DFT (LDA) predicts that Mg₂SnZrS₂O₄ (I4/m, no. 87) has a reciprocal of the direction-averaged inverse hole effective mass of 1.181 m_0.
DFT (LDA) predicts that YLuAl₂O₆ (I4̄2m, no. 121) has a reciprocal of the direction-averaged inverse hole effective mass of 1.015 m_0.